First-principles data

P-3m1 Ge2Sb2Te5(0001) on Pmn21 Cu2ZnSiS4(010)
functional: r²SCAN+rVV10 with HSE06 band edges
VBO (Ge2Sb2Te5 relative to Cu2ZnSiS4): 1.22 eV
CBO (Ge2Sb2Te5 relative to Cu2ZnSiS4): -1.15 eV